Simulation summary

According to TM, Hg3S2Se (space group C2/c) (remark: doubtful) has a directional harmonic mean hole mass ⟨1/mh*⟩⁻¹ of 0.831 m₀.
At the TASK level, tetragonal Ga1 Li2 O4 Sc1 (space group I-4) (remark: doubtful) shows a directional harmonic mean hole mass ⟨1/mh*⟩⁻¹ of 7.225 m₀.
According to r2SCAN meta-GGA, orthorhombic Be3 Hg1 S2 Se2 (space group Fmm2) has a directional harmonic mean hole mass ⟨1/mh*⟩⁻¹ of 0.359 m₀, a highest Γ-point phonon frequency of the simulation cell of 553.4 1/cm and an energy relative to the composition-weighted average of Be2SSe and Hg2SSe in their P-4m2 forms of 58.62 meV per atom.
At the DFT (PBEsol) level, monoclinic Ge1 Na2 Pb1 Se1 Te3 (space group Cm) shows a directional harmonic mean hole mass ⟨1/mh*⟩⁻¹ of 0.386 m₀, a Voigt–Reuss–Hill shear modulus of 5.95 GPa, an aggregate Young's modulus Y (VRH) of 16.48 GPa, a highest Γ-point phonon frequency of the simulation cell of 251.2 1/cm, an energy relative to the composition-weighted average of Na2PbGeSe4 and Na2PbGeTe4 in their Cm forms of -2.122 meV per atom and a Hill-averaged Poisson ratio of 0.385.
At the r2SCAN meta-GGA level, cubic F6 Ga1 Y1 (space group Fm-3m) (remark: doubtful) shows a directional harmonic mean hole mass ⟨1/mh*⟩⁻¹ of 3.837 m₀.
According to r2SCAN meta-GGA, monoclinic Li5 O4 Y1 (space group C2/m) (remark: doubtful) has a directional harmonic mean hole mass ⟨1/mh*⟩⁻¹ of 1.320 m₀.
According to mTASK, CaSiO2S (space group P4mm) (remark: doubtful) has a directional harmonic mean hole mass ⟨1/mh*⟩⁻¹ of 1.125 m₀.
According to DFT (PBEsol), PbSc2SnO6 (space group R3) has a directional harmonic mean hole mass ⟨1/mh*⟩⁻¹ of 2.599 m₀, a Voigt–Reuss–Hill shear modulus of 59.27 GPa, an aggregate Young's modulus Y (VRH) of 156.7 GPa, an elastic tensor component C11 of 254.9 GPa and an elastic tensor component C12 of 128.8 GPa.
At the r2SCAN meta-GGA level, rhombohedral Br6 Cu1 Hf1 Li1 (space group R3) shows a directional harmonic mean hole mass ⟨1/mh*⟩⁻¹ of 1.946 m₀ and a highest Γ-point phonon frequency of the simulation cell of 245.3 1/cm.
According to r2SCAN+SOC, monoclinic Al3 As3 Bi1 In1 (space group Pm) has a directional harmonic mean hole mass ⟨1/mh*⟩⁻¹ of 0.134 m₀.
At the WC+SOC level, BaCaPI (space group R3m) shows a directional harmonic mean hole mass ⟨1/mh*⟩⁻¹ of 0.728 m₀.
At the DFT (PBEsol) level, Na2SrS2 (space group P-3m1) shows a directional harmonic mean hole mass ⟨1/mh*⟩⁻¹ of 1.627 m₀, a Voigt–Reuss–Hill shear modulus of 23.55 GPa, an aggregate Young's modulus Y (VRH) of 58.93 GPa, an elastic tensor component C11 of 71.16 GPa and an elastic tensor component C12 of 25.41 GPa.
According to PBEsol+D3, NaLiMg2I6 (space group Cm) has a directional harmonic mean hole mass ⟨1/mh*⟩⁻¹ of 2.299 m₀.
According to rVV10, hexagonal Se2 Sn1 Zn1 (space group P6_3mc) (remark: doubtful: the gap is so narrow that the bands may be inverted) has a directional harmonic mean hole mass ⟨1/mh*⟩⁻¹ of 0.564 m₀.
According to r2SCAN meta-GGA, orthorhombic Al4 As1 P3 (space group Amm2) has a directional harmonic mean hole mass ⟨1/mh*⟩⁻¹ of 0.357 m₀.
According to r2SCAN meta-GGA, cubic Au3 Se4 V1 (space group P-43m) has a directional harmonic mean hole mass ⟨1/mh*⟩⁻¹ of 0.399 m₀.
According to MS1, rhombohedral Rb1 Rh1 S2 (space group R3m) has a directional harmonic mean hole mass ⟨1/mh*⟩⁻¹ of 1.353 m₀.
According to r2SCAN meta-GGA, trigonal Cs1 Ir1 O2 (space group P-3m1) (remark: doubtful) has a directional harmonic mean hole mass ⟨1/mh*⟩⁻¹ of 1.528 m₀.
According to DFT (PBEsol), trigonal Ba1 Ca2 O2 S2 Sr1 (space group P3m1) (remark: doubtful) has a directional harmonic mean hole mass ⟨1/mh*⟩⁻¹ of 2.910 m₀.
According to mTASK, monoclinic Ca1 Se4 Sn1 Sr2 (space group P2/m) has a directional harmonic mean hole mass ⟨1/mh*⟩⁻¹ of 0.595 m₀.
At the DFT-LDA level, rhombohedral In1 O4 Sc1 Zn1 (space group R3m) shows a directional harmonic mean hole mass ⟨1/mh*⟩⁻¹ of 1.953 m₀.
According to r2SCAN meta-GGA, rhombohedral F5 K1 Na4 (space group R-3m) (remark: doubtful) has a directional harmonic mean hole mass ⟨1/mh*⟩⁻¹ of 3.425 m₀.
At the r2SCAN meta-GGA level, rhombohedral Bi2 O6 Sr1 Zr1 (space group R-3) (remark: doubtful) shows a directional harmonic mean hole mass ⟨1/mh*⟩⁻¹ of 1.199 m₀.
According to DFT (PBEsol), GaVO4 (space group P2/c) (remark: doubtful) has a directional harmonic mean hole mass ⟨1/mh*⟩⁻¹ of 1.028 m₀.
According to HSE06 hybrid DFT, monoclinic Ag1 Ga1 S1 Te1 (space group Cc) has a directional harmonic mean hole mass ⟨1/mh*⟩⁻¹ of 0.299 m₀.
According to MS0, tetragonal F4 In2 Sn1 (space group I4/mmm) has a directional harmonic mean hole mass ⟨1/mh*⟩⁻¹ of 1.192 m₀.
At the r2SCAN meta-GGA level, tetragonal Ca1 H1 Mg1 P1 (space group P4/nmm) shows a directional harmonic mean hole mass ⟨1/mh*⟩⁻¹ of 0.860 m₀.
According to r2SCAN meta-GGA, K2Na2ZrS3Se (space group Cm) (remark: doubtful) has a directional harmonic mean hole mass ⟨1/mh*⟩⁻¹ of 3.784 m₀.
According to AM05, monoclinic Bi2 Rh2 S1 Se1 (space group P2_1) (remark: doubtful: the gap is so narrow that the bands may be inverted) has a directional harmonic mean hole mass ⟨1/mh*⟩⁻¹ of 0.324 m₀.
According to r2SCAN meta-GGA, rhombohedral Al2 As8 Ga3 In3 (space group R3m) has a directional harmonic mean hole mass ⟨1/mh*⟩⁻¹ of 0.147 m₀.
According to DFT (PBEsol), rhombohedral As1 Ba3 H3 Mg3 Sb2 (space group R3) has a directional harmonic mean hole mass ⟨1/mh*⟩⁻¹ of 0.435 m₀, a Voigt–Reuss–Hill shear modulus of 26.25 GPa, an aggregate Young's modulus Y (VRH) of 63.71 GPa, an elastic tensor component C11 of 94.92 GPa and an elastic tensor component C12 of 33.51 GPa.
At the DFT-LDA level, trigonal Cd2 Mg1 Se1 Te2 (space group P3m1) shows a directional harmonic mean hole mass ⟨1/mh*⟩⁻¹ of 0.194 m₀, a Voigt–Reuss–Hill shear modulus of 14.95 GPa, an aggregate Young's modulus Y (VRH) of 40.46 GPa, an elastic tensor component C11 of 71.82 GPa and an elastic tensor component C12 of 36.97 GPa.